DFT results

crystal; space group; case; theory; computed direct gap Eg,dir [eV]; experimental value
hexagonal diamond Si; P63/mmc; +1.2% biaxial strain in the (0001) plane; SCC-DFTB (tight binding); 1.110; unstrained Si (phase not stated): smallest direct gap 3.4 eV (4.2 K, at Γ point)